DFT results

r²SCAN+rVV10 run on rhombohedral Sb (0001)/rhombohedral NaScO2 (10-14) finished: shortest distance across the interface = 3.30 Å, interface dipole potential step ΔV = 0.44 eV
r²SCAN with HSE06 band edges run on CaSi on c-BN(110) (remark: this method failed its lab check) finished: n-type Schottky barrier = 1.78 eV, p-type Schottky barrier = 4.00 eV
r²SCAN+rVV10 run on rhombohedral MoS2 (0001)/hexagonal Na3P (0001) finished: work of separation = 0.49 J/m², shortest distance across the interface = 2.80 Å, interface dipole potential step ΔV = 2.10 eV
DFT (r2SCAN) run on amorphous HfSiO4 covered by largely disordered Pb3Ni, interfacial oxygen 7 nm⁻² (remark: a learned potential made the glass) finished: Φm of the separated electrode = 3.745 eV
r²SCAN+rVV10 with HSE06 band edges run on Cd(0001) on B2O3(01−11) (trigonal boria structure) finished: n-type Schottky barrier = 2.74 eV
r²SCAN with HSE06 band edges run on Rh2Si on O-terminated diamond(110) (remark: this method failed its lab check) finished: n-type Schottky barrier = 3.46 eV, p-type Schottky barrier = 1.84 eV
r²SCAN+rVV10 run on I41md NbP(001) on P3121 GeO2(10-11) finished: shortest distance across the interface = 2.18 Å
HSE06 + spin-orbit coupling run on GaAs0.8125P0.1875/In0.3125Ga0.6875P on AlAs0.1875P0.8125(001) finished: ΔEc (In0.3125Ga0.6875P relative to GaAs0.8125P0.1875) = 0.023 eV, ΔEv (GaAs0.8125P0.1875 relative to In0.3125Ga0.6875P) = 0.432 eV, calculated band gap Eg of GaAs0.8125P0.1875 = 1.649 eV, calculated band gap Eg of In0.3125Ga0.6875P = 2.104 eV